formula & space group & case & theory & remark & result \\
\hline
non-crystalline GeSe & - & reaction Ge-Se + CH3OH → Ge-OCH3 + H-Se of one molecule with one Ge-Se bond, at one 2.42 Å bond picked as typical, with the attacked Ge bonded to 3 Se and 1 Ge, and the leaving Se to 2 Ge at an angle of 93° to the bond & r²SCAN on r²SCAN+rVV10 geometries & not checked against measurements; a learned potential made the glass & energy of the pre-reaction complex relative to the gas-phase molecule and the bare glass 1.45 eV \\
reaction IrCp(CO)2* → IrCp(CO)* + CO* on Ir(211) precovered with 7.7 O per nm² & - & 1.82 nm² cell & rev-vdW-DF2 & - & stretched Ir-C bond length in the TS geometry (bond breaking) 2.33 Å; magnitude of the TS imaginary frequency with the slab atoms held fixed 172 1/cm; q_Bader(ads) at the TS 0.00 e; zero-point energy contribution to the forward activation barrier -0.01 eV \\
RhCl(CO)2* → Rh(CO)2* + Cl* (MnP-type RhSi(011), b < a < c, Si-terminated, precovered with 12.6 Si nm⁻²) & - & 1.58 nm² cell & rev-vdW-DF2 & this method missed its lab check on clean surfaces' barriers; the surface itself rearranges; an adsorbed state may be short-lived; it may split as it lands; the saddle has no imaginary mode on a rigid slab; the search may have missed a lower arrangement of the layer; the saddle is mainly another motion than the bond's breaking & ETS − EIS, with the adsorbed reactant as initial state 0.17 eV \\
splitting of the Si–Si bond of the SiGe model cluster Si(OH)3-Si(SiH3)2GeH3 in water with HF2⁻ as the etching species & - & 3 further explicit waters, etchant at 1 mol/L, associative path & r²SCAN-D4/SMD//B3LYP-D4 & this method missed its lab check & Gibbs free energy of the reactant complex relative to the separated reactants at 25 °C -3.0 kJ mol⁻¹; G_rel of the Si–F bond-forming, H-transfer transition state TS1 (25 °C, zero at separated reactants) 33.3 kJ mol⁻¹; Gibbs free energy of the first intermediate (adduct) relative to the separated reactants at 25 °C 19.3 kJ mol⁻¹; relative Gibbs energy of TS2 (Si-Si cleavage, 25 °C, separated reactants = 0) 22.9 kJ mol⁻¹; ΔG(IM2) relative to isolated reactants (bond cleaved, new group on central atom, T = 25 °C) -7.6 kJ mol⁻¹; Gibbs free energy change at 25 °C from the isolated reactants to the third transition state (transfer of hydrogen) -4.7 kJ mol⁻¹ \\
Li impurity at the coincidence interface of (111)-oriented Cu and (0001)-oriented Ru & - & substituting for Cu 3.2 Å from the interface plane, one solute atom per 0.72 nm², matched at 13:12 surface cells, rotated by 16.1°, Ru strained by -2.7% and -2.7% & r2SCAN & not checked against measurements; an idealized interface, with no sites tried inside the Ru & segregation energy ΔE_seg from a bulk Cu substitutional site (negative if bound) -0.02 eV \\
polar orthorhombic (Pca21) Hf0.5Zr0.5O2 with Sr on 6.25% of the cation sites and compensating vacancies on 3.12% of the O sites & - & clamped to the polar phase's (111) plane at -2% biaxial strain, in its own lowest orientation, one quasi-random Hf15Zr15Sr2O62 cell & LDA & not checked against measurements & shortest pseudocubic lattice parameter 4.984 Å; second-longest pseudocubic lattice parameter 5.044 Å; maximum pseudocubic lattice parameter 5.176 Å \\
α-cristobalite SiO2(101) with 4.9 single silanols per nm² & - & band of the symmetric N-H stretch of weakly hydrogen-bonded NH2 bonded to N (mixed with the N-H stretch of NH bonded to Mo and N; one mode per cell) at the reacting site after the step O-MoCl4* + N2H4 → O-MoCl3(NHNH2)* + HCl (earlier: MoCl5 binds at O-H and loses Cl as HCl), 1.6 nm² cell & rev-vdW-DF2 & such values missed their lab check in r2SCAN+rVV10; the product may have lower forms & harmonic vibrational frequency 3325 1/cm \\
RuTi & Pm-3m & Mn on Ru's site, rich limits set by the pure elements or spontaneous vacancies, ignoring other compounds & RPBE on r²SCAN geometries & not checked against measurements & dissolution energy of Mn from bulk Mn (Ru-rich) 0.72 eV; dissolution energy of Mn from bulk Mn (Ti-rich) -0.76 eV \\